First-principles data

When CdLaPS (No. 166) (on the lattice of LaZnPS) is calculated with hybrid DFT (HSE06), the calculated smallest direct gap is 1.980 eV.
When PbAl4 (No. 164) is calculated with hybrid DFT (HSE06), the calculated band gap is 0.00 eV.
We ran PET-OMat-S (machine-learned potential) on RuNi3SiGe (P-6m2) (remark: without LO-TO splitting) and found that its top optical phonon is 319 cm⁻¹.
When Cu2DyLaSi2 (No. 164) is calculated with DFT-PBEsol, the spin polarisation near the Fermi level is -77.28 % and the largest spin moment on one atom is 4.781 μB.